First-principles data

crystal; space group; functional; remark; result
Sr₃O₂Cl₂; C2/m, No. 12; r²SCAN+rVV10 shifted to the HSE06 gap; -; "index of refraction at 589 nm along a principal axis tilted 44° from a 1.72; principal index of refraction at λ = 589 nm with vibration direction 15° from c 1.74; refractive index nb at 589 nm 1.75"
Ba3CeTh2As6; C2/m; r²SCAN+rVV10; -; "zz component of the Th electric-field-gradient tensor in its principal axis system 8.20 ×10²¹ V/m²; Th-site field-gradient asymmetry parameter 0.01; Th quadrupolar coupling constant CQ (absolute value) 617 MHz; highest ν_NQR(Th) 185 MHz"
AcThTe6; Amm2; r²SCAN+rVV10; -; "L* value 68; a* coordinate in CIELAB color space 8; b* (CIELAB color) 10; C*ab 12"
Mn₃Pa₂O₈; C2/m, No. 12; r²SCAN+U; -; unsigned on-site spin magnetic moment (Mn, w/ SOC) 4.18 μB
ordered RbSr₀.₅Ca₀.₅Cl₃; P2₁/c, No. 14; r²SCAN+rVV10; -; calculated smallest valence-to-conduction band separation at the same k-point 6.17 eV
Cu₂Ti₃Nb(PO₄)₆; R3, No. 146; HSE06; -; largest unsigned sphere-projected magnetic moment among titanium sites 0.69 μB
Mo₃Fe; Cmmm, No. 65; r²SCAN; -; "bare conduction-electron plasma energy Ep 6.18 eV; lowest of the three principal unscreened plasma energies 3.40 eV; ħω of the lowest plasmon 11.18 eV; plasmonic quality factor −ε1/ε2 at 633 nm 0.12; solar absorptance at zero transmittance 33 %; visible light transmittance of a 10 nm film 15 %"
ordered Cs₀.₂₅K₀.₅Li₀.₂₅Cl; Cmcm, No. 63; r²SCAN+rVV10; -; volume per atom 30 Å^3/atom
Li₂PbSnBr₆; R3, No. 146; r²SCAN + SOC; -; r2SCAN gap with SOC 2.78 eV
SrMg₆Si₂; P4/mmm, No. 123; r²SCAN; metallic, and in good metals electrons carry most of the heat; "K/G 1.38; longitudinal wave speed cL 6.30 km/s; S-wave velocity VS 3.82 km/s; average speed of sound 4.22 km/s; Debye temperature θD 445 K; minimum lattice thermal conductivity κ_min 0.97 W m-1 K-1"
Ba3In2O5Se; P4/mmm; r²SCAN; -; energy separation between the two highest valence bands 0.00 eV
LaPO; Cmcm, No. 63; r²SCAN; -; "C44 39.3 GPa; C55 58.6 GPa; C66 38.7 GPa"
La3AuGeSe7; P63; r²SCAN+rVV10; -; "mean La Bader volume 21.6 Å3; mean Au Bader volume 21.9 Å3; mean Ge Bader volume 14.5 Å3; mean Se Bader volume 29.9 Å3"
C₂₈H₈F₁₀S₄; P1̄, No. 2; r²SCAN+rVV10 shifted to the HSE06 gap; -; "direct absorption onset at α = 10 μm⁻¹ 1.97 eV; ideal solar cell efficiency for a 0.5 μm thick absorber with direct absorption only 21.9 %"
SrLa₇; Fm3̄m, No. 225; r²SCAN; -; ΔHf 0.1 eV/atom
Rh₃Bi₁₄; Fddd, No. 70; r²SCAN+rVV10; -; "average partial charge on rhodium by Bader partitioning -0.62 e; average partial charge on bismuth by Bader partitioning 0.13 e"